DFT results

Compound; Symmetry; Case; Functional; Remark; Result
tetragonal BePbSb2; I-42d; -; DFT (PBEsol); -; formation energy from the elements 0.2 eV per atom
orthorhombic Mg2Hg3Te3SSe; C2221; -; HSE06 hybrid DFT; -; formation energy from the elements -0.6 eV per atom
hexagonal La2Ni2AsP(11-20); P-6m2; 8.1 Å thick film; DFT (PBEsol); -; average DOS within approximately ±0.2 eV of the Fermi level 0.324 states/eV per atom
KLiZnTe2; I-4m2; (100) surface, 4.3 Å film; r2SCAN meta-GGA; -; surface energy 0.3 J/m^2
orthorhombic Au4CuGa(0 1 0); Cmmm; 10.9 Å thick film; HISS+SOC; -; average DOS within approximately ±0.2 eV of the Fermi level 0.295 states/eV per atom
monoclinic ordered InP0.4Sb0.6; Cm; neutral antimony-on-indium antisite defect (Sb_In) (site 3 of 5), supercell size: 40 atoms; HSE06 hybrid DFT; doubtful; "total spin magnetic moment of the cell 0.500 μ_B; maximum local spin moment 0.073 μ_B"
orthorhombic CaPtSb; Pnma; bismuth replacing antimony (Bi_Sb), on 1 of 8 sublattice sites; DFT (PBEsol); -; substitutional energy 0.6 eV
trigonal Y3NiIn5; P31m; neutral indium monovacancy (V_In) (12-fold site), supercell size: 27 atoms; vdW-DF3-opt2; -; average DOS within approximately ±0.4 eV of the Fermi level 0.481 states/eV per atom